r2SCAN+rVV10 gives BrHgIn [P4/nmm] a quadrupole coupling size (Br) of 16.1 MHz and a highest NQR line (Br) of 8.05 MHz.